First-principles data

crystal, method, remark, φ_Bn [eV], φ_Bp [eV]
ScAs/AlAs(110) interface, r2SCAN with HSE06 band edges, this method failed a lab check: a barrier's change between two contacts on one III–V crystal; this method failed a lab check: a barrier's change between two nitrides or other such compounds on Si or Ge, 1.20, 0.80